Simulation summary

Within r2SCAN with HSE06 band edges, a native strontium interstitial (Sr$_{i}$) in orthorhombic SrMgGe in Pnma (remark: further charges may be stable) is found to have a trap level E$_{t}$ − E$_{v}$ (2+/1+) of 0.37 eV, a trap depth E$_{c}$ − E$_{t}$ (2+/1+) of 0.02 eV, a trap level E$_{t}$ − E$_{v}$ (1+/0) of 0.39 eV and a donor ionization energy (1+/0) of 0.01 eV.
Within r2SCAN with HSE06 band edges, a vacancy on the oxygen sublattice (V$_{O}$) in monoclinic Zn$_{4}$O(AsO$_{4}$)$_{2}$ in P2$_{1}$/c (at (0.49, 0.17, 0.01) on a 4e lattice site) (remark: further charges may be stable) is found to have a trap level E$_{t}$ − E$_{v}$ (2+/0) of 2.66 eV and a trap depth E$_{c}$ − E$_{t}$ (2+/0) of 1.15 eV.